Computed values

rhombohedral CaNbO3 (No. 161), Na_Ca, 1 of 6 replaced / DFT-PBEsol / density of states within about 0.4 eV of the Fermi level 0.281 states/eV per atom